Computed values

| crystal | case | functional | remark | result |
|---|---|---|---|---|
| additional N atom in a-W₂C | one cell, lowest-energy site, 5 × W at 2.05, 2.05, 2.06, 2.09, 2.13 Å | r²SCAN | a learned potential made the glass | lowest of the three N vibrational frequencies with host atoms fixed 498 cm-1; vibrational wavenumber of N in the frozen host (intermediate of three modes) 618 cm-1; N vib. freq. (highest of 3, fixed host) 682 cm-1 |
| N at a subsurface interstitial site of the Co/Si-terminated CoSi(100) surface | N coverage 10.3 atoms/nm² (8 per cell), most weakly bound atom at its most stable subsurface site within 2.15 Å of the surface, the rest staying adsorbed | rev-vdW-DF2 | metastable, as a structure with a displaced host atom lies lower | lowest of the three vibrational frequencies of N (host atoms fixed) 401 cm-1; N local vibrational mode (LVM) frequency, middle of three, host frozen 460 cm-1; frozen-host frequency of the hardest of the three vibrational modes of the nitrogen atom 790 cm-1 |
| the transition state for diffusion of N into the Si/Ti-terminated TiSi(210) surface | axes b < c < a, the most weakly bound atom of an adsorbed layer of 5.1 N atoms/nm² (5 per cell), with the others left on the surface, between its most stable site up to 2.15 Å deep and that 2.15 to 4.3 Å deep | rev-vdW-DF2 | - | lower of the two N vibrational frequencies perpendicular to the path (host atoms fixed) 488 cm-1; upper transverse-mode frequency of nitrogen in the rigid-lattice approximation 736 cm-1 |
| N in a subsurface interstitial site below the Si-terminated (021) surface of C49-TiSi₂ | axes a < c < b, the most weakly bound atom of an adsorbed layer of 4.9 N atoms/nm² (4 per cell), with the others left on the surface, most stable site 2.37 to 4.73 Å deep | rev-vdW-DF2 | the real surface would probably be partly covered by its own adatoms | lowest of the three vibrational frequencies of N (host atoms fixed) 480 cm-1; N local vibrational mode (LVM) frequency, middle of three, host frozen 562 cm-1; frozen-host frequency of the hardest of the three vibrational modes of the nitrogen atom 679 cm-1 |